{"compound": "Nb2Ti7", "space_group": "#187", "system": "+1.6% strain applied along the [0001] axis", "method": "PBE", "cell parameter a [Å]": 4.618, "lattice parameter c [Å]": 8.535, "theoretical density [g/cm3]": 5.486, "⟨d_NN⟩ [Å]": 2.720, "shortest center-to-vertex distance in the Ti coordination polyhedron [Å]": 2.666, "maximum first-shell Ti–neighbour separation r_max [Å]": 3.032}
{"compound": "Ga2Cu9Au", "space_group": "#156", "method": "SevenNet-l3i5 (machine-learned potential)", "mean atomic volume [Å³ per atom]": 13}